Calculated properties

We ran PBEsol on Cu4Zn2SnGeSe8 (space group C2) and found that its E_mix (ref. Cu2ZnSnSe4 and Cu2ZnGeSe4, both I-4) is 3.146 meV per atom.
When a neutral vanadium antisite on the W site (site 2 of 2) in V2W3N5 (space group P-6m2, No. 187) (40-atom cell) is calculated with PBEsol, the density of electronic states g(E) within roughly 0.4 eV on either side of the Fermi level is 0.418 states/eV per atom.
Experiment gives undoped AgAlO2 (orthorhombic β, Pna21) a band gap of 2.95 eV. We ran r2SCAN+rVV10 on Cd substituting for Al in β-silver aluminate (1 in 8) (remark: doubtful: a missing or small moment may come from starting with too little spin, or none) and found that its computed largest spacing between adjacent energy levels near the Fermi level is 0.981 eV.
When a thin film exposing the (100) face of SrZnAsF (about 8 Å thick) is calculated with PBEsol, the computed E_gap is 1.07 eV.